Crystal, Space group, Functional, Atomic volume [Å3/atom]
CaAu2Se2, P-3m1, r2SCAN+SOC, 24.4